Calculated properties

Task: estimate the r2SCAN result for TiWC2 [Pmm2].
Answer: cell length a 2.781 Å, length of lattice vector b 2.954 Å and lattice parameter c 5.166 Å

Q: What does r2SCAN give for substitutional Mg on the Sn site in SnGaAg2Ba [P4/nmm] (doped with 25% magnesium)?
A: The cell length a is 4.733 Å, the lattice parameter c is 11.11 Å, the average distance from the dopant site to its 4 nearest neighbors is 2.871 Å and the volume change per atom is -1.117 %.

Q: What does r2SCAN give for Cd2OS [Pnma]?
A: The cell length a is 5.917 Å, the length of lattice vector b is 3.707 Å and the lattice parameter c is 13.81 Å.

Task: estimate the PBEsol result for Sc substituting for Sr in cubic perovskite SrFeO3 [Pm-3m] (1 in 7).
Answer: cell length a 3.775 Å and volume change per atom -0.633 %

Q: What does r2SCAN give for Al9NbTi2 [Immm]?
A: The cell length a is 3.821 Å, the length of lattice vector b is 8.587 Å, the lattice parameter c is 11.47 Å, the mass density is 3.805 g cm⁻³, the average nearest-neighbor distance is 2.700 Å and the minimum atomic pair distance r_min is 2.692 Å.

Task: estimate the PBEsol result for Ti5Co6Zn [Immm].
Answer: cell length a 4.121 Å, length of lattice vector b 5.850 Å, lattice parameter c 12.37 Å, mass density 7.329 g cm⁻³, average nearest-neighbor distance 2.494 Å and minimum atomic pair distance r_min 2.483 Å

Task: estimate the r2SCAN result for substitutional In on the Mg site (11-fold site) in Ag4Mg6Ba [P-6m2] (1-in-18 replacement).
Answer: cell length a 7.975 Å, lattice parameter c 4.569 Å, average distance from the dopant site to its 11 nearest neighbors 3.107 Å and volume change per atom 0.072 %

Q: What does r2SCAN+D3(BJ) give for Te substituting for Se (site 4 of 4) in W3MoSe8 [P-6m2] (1 in 24)?
A: The cell length a is 3.309 Å, the lattice parameter c is 26.25 Å, the average distance from the dopant site to its 3 nearest neighbors is 2.704 Å and the volume change per atom is 1.061 %.

Task: estimate the r2SCAN result for substitutional B on the C site (site 1 of 2) in AlTi4C3 [P6_3/mmc] (doped with 16.7% boron).
Answer: cell length a 3.079 Å, lattice parameter c 23.82 Å, average distance from the dopant site to its 6 nearest neighbors 2.236 Å and volume change per atom 1.429 %

Q: What does r2SCAN give for substitutional In on the Al site in Al2Ru [Fddd] (1-in-32 replacement)?
A: The cell length a is 4.724 Å, the length of lattice vector b is 8.010 Å, the lattice parameter c is 8.809 Å, the average distance from the dopant site to its 10 nearest neighbors is 2.719 Å and the volume change per atom is 1.066 %.

Q: What does r2SCAN give for substitutional In on the Cd site (site 2 of 3) in CdO [R3m] (1-in-21 replacement)?
A: The cell length a is 3.617 Å, the lattice parameter c is 25.90 Å, the average distance from the dopant site to its 4 nearest neighbors is 2.082 Å and the volume change per atom is 0.033 %.

Task: estimate the r2SCAN result for substitutional Nb on the W site (next to 8 W) in W5Ta4 [I4/mmm] (1-in-15 replacement).
Answer: cell length a 9.691 Å, lattice parameter c 3.217 Å, average distance from the dopant site to its 8 nearest neighbors 2.812 Å and volume change per atom 0.537 %

Q: What does r2SCAN give for Al9Y2La [C2/m]?
A: The cell length a is 9.714 Å, the length of lattice vector b is 5.608 Å and the lattice parameter c is 9.347 Å.

Q: What does r2SCAN give for Y4C5 [Pbam]?
A: The cell length a is 6.595 Å, the length of lattice vector b is 11.97 Å and the lattice parameter c is 3.670 Å.

Task: estimate the r2SCAN result for substitutional Pd on the Ni site (next to 4 Co and 4 Ni) in Ni5Co5Y2 [Pmmm] (1-in-10 replacement).
Answer: cell length a 4.015 Å, length of lattice vector b 4.717 Å, lattice parameter c 8.796 Å, average distance from the dopant site to its 8 nearest neighbors 2.595 Å and volume change per atom 1.979 %

Task: estimate the r2SCAN result for BiCu4Mg [F-43m].
Answer: cell length a 7.160 Å

Q: What does r2SCAN give for substitutional Nb on the Ti site in Al4Ni2CoTi [P4/mmm] (1-in-4 replacement)?
A: The cell length a is 3.958 Å, the lattice parameter c is 6.537 Å, the average distance from the dopant site to its 12 nearest neighbors is 2.734 Å and the volume change per atom is 0.542 %.

Task: estimate the r2SCAN result for Ru2ScP2 [I4/mmm].
Answer: cell length a 3.989 Å and lattice parameter c 9.221 Å

Q: What does PBEsol give for Al8Fe4La [C2/m]?
A: The cell length a is 10.07 Å, the length of lattice vector b is 8.752 Å and the lattice parameter c is 4.992 Å.

Q: What does r2SCAN give for VWPd4 [P4/mmm]?
A: The cell length a is 2.739 Å, the lattice parameter c is 11.75 Å, the mass density is 12.44 g cm⁻³, the average nearest-neighbor distance is 2.697 Å and the average distance between W and its 12 nearest neighbours is 2.746 Å.

Task: estimate the r2SCAN result for substitutional Si on the Ge site (site 4 of 12) in SnGe3 [Cm] (1-in-36 replacement).
Answer: cell length a 7.236 Å, length of lattice vector b 4.178 Å, lattice parameter c 27.41 Å, average distance from the dopant site to its 4 nearest neighbors 2.465 Å and volume change per atom -0.313 %

Q: What does r2SCAN give for substitutional Bi on the Pb site (4-fold site) in Pb2BaF5I [P4/nmm] (1-in-8 replacement)?
A: The cell length a is 6.127 Å, the lattice parameter c is 9.727 Å, the average distance from the dopant site to its 4 nearest neighbors is 2.330 Å and the volume change per atom is -0.290 %.

Q: What does r2SCAN give for GaCr4W [F-43m]?
A: The cell length a is 6.715 Å.

Task: estimate the r2SCAN result for Pb substituting for Ru (site 1 of 2) in Ru2Si [Pnma] (12.5% Pb).
Answer: cell length a 5.504 Å, length of lattice vector b 3.873 Å, lattice parameter c 8.098 Å, average distance from the dopant site to its 13 nearest neighbors 2.968 Å and volume change per atom 10.07 %

Q: What does r2SCAN give for MgPt5As [P4/mmm]?
A: The cell length a is 3.950 Å and the lattice parameter c is 7.125 Å.

Task: estimate the r2SCAN result for substitutional Ge on the As site in Cs4AsI [R-3m] (1-in-4 replacement).
Answer: cell length a 6.401 Å, average distance from the dopant site to its 8 nearest neighbors 3.780 Å and volume change per atom 1.450 %

Q: What does r2SCAN give for substitutional Ge on the Si site in Sc3SiC [Pm-3m] (1-in-7 replacement)?
A: The cell length a is 4.421 Å, the average distance from the dopant site to its 12 nearest neighbors is 3.137 Å and the volume change per atom is 0.142 %.

Q: What does r2SCAN give for PtRuO4 [P2_1/c]?
A: The cell length a is 5.502 Å, the length of lattice vector b is 4.495 Å, the lattice parameter c is 5.505 Å, the mass density is 9.373 g cm⁻³, the average nearest-neighbor distance is 1.952 Å and the interaxial angle β in the conventional cell is 110.4 degrees.

Q: What does PBEsol give for Ga2InSb3 [C2]?
A: The cell length a is 7.851 Å, the length of lattice vector b is 9.412 Å and the lattice parameter c is 7.836 Å.

Q: What does HSE06 give for KP2BiSe6 [P2_1]?
A: The cell length a is 7.031 Å, the length of lattice vector b is 7.929 Å and the lattice parameter c is 10.44 Å.

Q: What does r2SCAN give for InAg4Sc5 [P4/mmm]?
A: The cell length a is 3.431 Å, the lattice parameter c is 17.37 Å, the mass density is 6.264 g cm⁻³, the average nearest-neighbor distance is 2.966 Å and the minimum atomic pair distance r_min is 2.946 Å.

Task: estimate the HSE06 result for a sheet of ScBr3.
Answer: cell length a 6.778 Å and vertical distance between the top and bottom atoms 3.053 Å